{"compound": "intermetallic Co₃GaAl₃", "space_group": "R3̄m, No. 166", "system": "Zn incorporated on the Ga sublattice, site fraction 1/4", "method": "r²SCAN", "remark": "doubtful", "ΔE_sub [eV]": 0.5}
{"compound": "HgTe", "space_group": "F-43m", "system": "Co substituting for Hg, 1 in 16", "method": "r²SCAN", "a [Å]": 6.530, "⟨dNN⟩ (dopant site, 4-fold coordination) [Å]": 2.605, "volumetric strain based on volume per atom [%]": -1.919}
{"compound": "silver indium telluride AgInTe₂", "space_group": "I4̄2d, No. 122", "method": "M06-SX", "calculated largest spacing between adjacent energy levels near the Fermi level [eV]": 1.119, "calculated occupied-unoccupied gap [eV]": 1.119, "experimental value": "band gap = 0.93 eV"}
{"compound": "güggenite (Cu₂MgO₃)", "system": "F incorporated on the O sublattice (5-fold site), with 16.7% fluorine", "method": "LDA", "density of states N(E) averaged over approximately EF ± 0.4 eV [states/eV per atom]": 0.444}